compound  symmetry  functional  remark  energy of formation [eV/atom]
ordered Ba0.5Sr0.5InAs  Pm  PBEsol  -  -0.70
HfTiGe2  Pmma  LDA  -  -0.53
Ru3ZnN  Pm-3m  PET-OMat-S (machine-learned potential)  -  0.12
BiSbSe3  Cm  PBE+D3(BJ)  -  -0.28
Sc4AlN5  R-3m  PBE  -  -1.73
ScGaO3  C2/m  r2SCAN  doubtful: it includes the strain energy of another functional's geometry  -2.98
NbSn3S6Se2  Cm  PBEsol  -  -0.52
TaSTe  P-6m2  LDA  doubtful: it includes the strain energy of another functional's geometry  -0.73
Ti2TaMoSi4  Pmm2  r2SCAN  -  -0.35
BaHfH6  C2/m  RPBE  -  -0.26
ordered Hf0.5Zr0.5WO4  P2/m  AM05  -  -2.53
PtCo2NiSi8  R3m  LAK  doubtful: it includes the strain energy of another functional's geometry  -0.23